First-principles data

Formula & Space group & System & Theory & Result \\
\hline
Sc$_3$Al$_8$ZrTe$_{16}$ & No. 164 & - & a learned potential, on a structure that the potential relaxed and DFT didn't & volume after relaxation with a machine-learning interatomic potential instead of DFT 29.98 Å3/atom; MLIP formation energy (MLIP-relaxed structure, no DFT relaxation) -0.719 eV atom⁻¹; energy relative to competing phases from a machine-learning potential, on a geometry optimized with the potential but not with DFT 106 meV atom⁻¹ \\
(221) Nb$_6$IrAl surface & No. 200 & - & r2SCAN & vacuum work function 3.94 eV \\
neighborite (NaMgF$_3$) & - & - & r2SCAN & ε$_∞$ (r2SCAN) 1.90 \\
DyScZn2Ga2 & P3m1 & - & PBEsol & heat of formation -0.61 eV atom⁻¹ \\
Ba$_2$NiUO$_6$ & No. 225 & - & r2SCAN+U, with HSE06's ε∞ & maximum phonon frequency ω$_{max}$ at Γ (with NAC) 739 cm-1; width of the range with a negative dielectric constant within the 30–330 cm⁻¹ window 74 cm-1 \\
Y$_2$Mo$_3$O$_{12}$ & No. 2 & - & r2SCAN & total magnetic moment per atom 0.00 μB/atom \\
TaCo$_3$ & No. 194 & double counting: fixed, bands: r2scan, kelvin: 600 & r2SCAN+DMFT at 600 K with a fixed double counting & resistivity change with the assumed scattering rate scaled by 0.1 82 % \\
Cu$_2$In$_6$O$_5$Br$_5$ & No. 59 & - & r2SCAN & atomic volume 21.6 Å3/atom \\
TiNb & Cmmm & (100) surface & r2SCAN & surface energy σ 2.08 J m-2 \\
CrFe3Si4 & R3 & double counting: fixed, bands: r2scan, kelvin: 600 & r2SCAN+DMFT at 600 K with a fixed double counting, paramagnetic, with an assumed rate for phonons & DMFT-calculated specific electrical resistance at 600 K 243 uOhm cm \\
ordered AuIn$_{0.5}$Ga$_{0.5}$Te$_2$ & No. 82 & - & r2SCAN & heat of formation -0.30 eV atom⁻¹ \\
KBa2CrNbReO9 & P63/mmc & - & r2SCAN & crystallographic density D$_x$ 6.73 g/cc; E$_{hull}$ (compound itself excluded from the hull) 47 meV atom⁻¹; atomisation energy per atom 5.83 eV atom⁻¹; N(E$_F$) 0.19 per eV per atom \\